Calculated properties

compound & symmetry & functional & T$_{c}$ (anisotropic Eliashberg, r2SCAN) [K] \\
\hline
Ti3C2N & P-3m1 & anisotropic Eliashberg theory in r2SCAN & 0.0 \\
HoPt$_{3}$ & Pm$\bar{3}$m & anisotropic Eliashberg theory in r2SCAN & 0.0 \\
Pd$_{6}$HgTe$_{2}$ & I4mm & anisotropic Eliashberg theory in r2SCAN & 0.4 \\
Pm$_{3}$CO$_{2}$ & C2/c & anisotropic Eliashberg theory in r2SCAN & 0.4 \\
KAg$_{3}$Al$_{2}$ & Cmcm & anisotropic Eliashberg theory in r2SCAN & 0.0 \\
Zr$_{6}$ON$_{5}$ & C2/m & anisotropic Eliashberg theory in r2SCAN & 19.8 \\
Mo2Si & P-31m & anisotropic Eliashberg theory in r2SCAN & 0.3 \\
MgSc$_{2}$S$_{3}$ & P$\bar{3}$m1 & anisotropic Eliashberg theory in r2SCAN & 3.6 \\
HfZrO & Pmn2$_{1}$ & anisotropic Eliashberg theory in r2SCAN & 0.0 \\
La$_{3}$ZnO & Imma & anisotropic Eliashberg theory in r2SCAN & 2.8 \\
Sr$_{3}$Sn$_{5}$ & Cmcm & anisotropic Eliashberg theory in r2SCAN & 1.1 \\
ZrTaN & P4/nmm & anisotropic Eliashberg theory in r2SCAN & 4.7 \\